At the LAK on r²SCAN geometries level, an O atom (bonded to 3 In at 2.07 to 2.11 Å) in amorphous In-Ga-O with In:Ga = 1:1 (quenched structure 7, no defects) (remark: such values missed their lab check; a learned potential made the glass) shows a ¹⁷O QCC (C_Q) of 3.79 MHz.

At the DFT-r2SCAN level, an O atom (bonded to 2 Ga and 2 Zn; to 2 Ga and 1 Zn without the defect; 2.59 Å from the defect) at an O vacancy (charge 0; the missing O was bonded to 2 Ga and 1 Zn; nearest metals Ga at 1.4 Å, Ga at 1.6 Å, Zn at 2.4 Å, Ga at 3.1 Å and Ga at 3.3 Å) in amorphous Ga-Zn-O with Ga:Zn = 2:1 (remark: such values missed their lab check; a learned potential made the glass) shows a ¹⁷O QCC (C_Q) of -4.04 MHz and an asymmetry parameter of the nuclear quadrupole interaction of 0.29.

According to DFT-r2SCAN, an O atom (bonded to 3 Ga; 2.91 Å from the defect) at interstitial H (charge -1; as a hydroxyl; nearest metals Ga at 2.4 Å, Ga at 2.6 Å, Ga at 2.8 Å, Ga at 2.8 Å and Ga at 2.9 Å) in amorphous Ga2O3 (remark: such values missed their lab check; a learned potential made the glass; metals trap two of the electrons) has a ¹⁷O QCC (C_Q) of 6.15 MHz and an asymmetry parameter of the nuclear quadrupole interaction of 0.33.

According to DFT-r2SCAN, an O atom (bonded to 2 Ga and 1 Zn; 3.93 Å from the defect) at interstitial H (charge -1; as a hydroxyl; nearest metals Ga at 2.5 Å, Zn at 2.6 Å, Ga at 2.7 Å, Zn at 2.8 Å and Ga at 3.0 Å) in amorphous Ga-Zn oxide (Ga:Zn = 5:1) (remark: such values missed their lab check; a learned potential made the glass; metals trap two of the electrons) has a ¹⁷O QCC (C_Q) of 3.94 MHz and an asymmetry parameter of the nuclear quadrupole interaction of 0.85.

At the r²SCAN with semicore states level, an O atom (bonded to 1 In and 2 Ga at 1.85 to 2.04 Å) in amorphous oxide with a metal composition of In:Ga:Zn = 3:1:1 (quenched structure 6, no defects) (remark: such values missed their lab check; a learned potential made the glass) shows a ¹⁷O QCC (C_Q) of 5.00 MHz.

According to HSE06 on r²SCAN geometries, an O atom (bonded to 4 In; 3.32 Å from the defect) at an O vacancy (charge 0; the missing O was bonded to 3 In; nearest metals In at 1.6 Å, In at 2.0 Å, In at 2.1 Å, Zn at 3.6 Å and Zn at 3.6 Å) in amorphous In-Zn-O with In:Zn = 2:1 (remark: such values missed their lab check; a learned potential made the glass) has a ¹⁷O QCC (C_Q) of 2.29 MHz.

At the LAK on r²SCAN geometries level, an O atom (bonded to 2 In and 2 Ga at 1.93 to 2.32 Å) (the higher in coupling of 2 such) in amorphous In-Ga-O with In:Ga = 1:2 (quenched structure 4, no defects) (remark: such values missed their lab check; a learned potential made the glass) shows a ¹⁷O QCC (C_Q) of 2.31 MHz.

At the LAK on r²SCAN geometries level, an O atom (bonded to 1 In and 3 Zn at 1.97 to 2.27 Å) in amorphous oxide with a metal composition of In:Ga:Zn = 5:1:3 (quenched structure 5, no defects) (remark: such values missed their lab check; a learned potential made the glass) shows a ¹⁷O QCC (C_Q) of -1.39 MHz.

According to LAK on r²SCAN geometries, an O atom (bonded to 4 In at 2.08 to 2.27 Å) in amorphous In-Zn-O with In:Zn = 5:1 (quenched structure 5, no defects) (remark: such values missed their lab check; a learned potential made the glass; the sign means little, as η is near 1) has a ¹⁷O QCC (C_Q) of -2.54 MHz.

At the LAK on r²SCAN geometries level, an O atom (bonded to 3 In and 1 Ga; 3.42 Å from the defect) at an O vacancy (charge +2; the missing O was bonded to 3 In; nearest metals In at 2.2 Å, In at 2.3 Å, In at 2.4 Å, Ga at 3.6 Å and Ga at 3.8 Å) in amorphous In-Ga-O with In:Ga = 3:1 (remark: such values missed their lab check; a learned potential made the glass; includes a lasting rearrangement of the glass) shows a ¹⁷O QCC (C_Q) of -2.22 MHz.

At the HSE06 on r²SCAN geometries level, an O atom (bonded to 1 Ga and 3 Zn; 3.53 Å from the defect) at interstitial H (charge -1; as a hydroxyl; nearest metals Zn at 2.3 Å, Zn at 2.3 Å, Zn at 2.4 Å, Zn at 2.6 Å and Zn at 2.9 Å) in amorphous Ga-Zn oxide (Ga:Zn = 1:5) (remark: such values missed their lab check; a learned potential made the glass; it may ionize in a larger cell; metals trap two of the electrons, and in HSE06 such forms are almost never as stable as charge +1; includes a lasting rearrangement of the glass) shows a ¹⁷O QCC (C_Q) of -1.39 MHz.

At the DFT-r2SCAN level, an O atom (bonded to 1 In and 2 Ga; 3.37 Å from the defect) at interstitial H (charge -1; as a hydroxyl; nearest metals Zn at 2.4 Å, Ga at 2.5 Å, Zn at 2.6 Å, Ga at 2.6 Å and In at 3.1 Å) in amorphous oxide with a metal composition of In:Ga:Zn = 1:4:1 (remark: such values missed their lab check; a learned potential made the glass; metals trap two of the electrons, and in HSE06 such forms are almost never as stable as charge +1; includes a lasting rearrangement of the glass) shows a ¹⁷O QCC (C_Q) of 5.30 MHz and an asymmetry parameter of the nuclear quadrupole interaction of 0.69.

According to DFT-r2SCAN, an O atom (bonded to 2 Ga and 1 Zn; 2.73 Å from the defect) at an O vacancy with one H 2.6 Å away (charge -1; as H on metal; the missing O was bonded to 1 In, 1 Ga and 1 Zn; the metals nearest to the vacant site are In at 1.5 Å, Ga at 1.6 Å, Ga at 2.6 Å, Ga at 3.5 Å and Ga at 3.6 Å) in a-InGaZnO4 (remark: such values missed their lab check; a learned potential made the glass; the structure isn't a minimum in HSE06; metals trap two of the electrons, and in HSE06 such forms are almost never as stable as charge +1) has a ¹⁷O QCC (C_Q) of 4.13 MHz and an asymmetry parameter of the nuclear quadrupole interaction of 0.42.

According to DFT-r2SCAN, an O atom (bonded to 1 In and 2 Ga; 2.75 Å from the defect) at an O vacancy with one H 2.8 Å away (charge -1; as H on metal; the missing O was bonded to 3 Ga; the metals nearest to the vacant site are Ga at 1.5 Å, Ga at 1.7 Å, Ga at 2.2 Å, Ga at 3.2 Å and Ga at 3.3 Å) in amorphous In-Ga-O with In:Ga = 1:5 (remark: such values missed their lab check; a learned potential made the glass; metals trap two of the electrons, and in HSE06 such forms are almost never as stable as charge +1) has a ¹⁷O QCC (C_Q) of -4.23 MHz and an asymmetry parameter of the nuclear quadrupole interaction of 0.86.

At the LAK on r²SCAN geometries level, an O atom (bonded to 1 In and 2 Ga; 3.21 Å from the defect) at an O vacancy (charge 0; the missing O was bonded to 2 In and 1 Ga; nearest metals In at 1.3 Å, In at 1.9 Å, Ga at 2.6 Å, Zn at 3.1 Å and In at 3.9 Å) in amorphous oxide with a metal composition of In:Ga:Zn = 4:1:1 (remark: such values missed their lab check; a learned potential made the glass; the sign means little, as η is near 1) shows a ¹⁷O QCC (C_Q) of 4.61 MHz.

According to DFT-r2SCAN, an O atom (bonded to 1 In, 2 Ga and 1 Zn; 2.12 Å from the defect) at interstitial H (charge +1; as a hydroxyl; nearest metals In at 2.5 Å, In at 2.5 Å, Ga at 2.5 Å, Ga at 2.5 Å and In at 2.9 Å) in amorphous oxide with a metal composition of In:Ga:Zn = 2:1:1 (remark: such values missed their lab check; a learned potential made the glass) has a ¹⁷O QCC (C_Q) of 2.60 MHz and an asymmetry parameter of the nuclear quadrupole interaction of 0.54.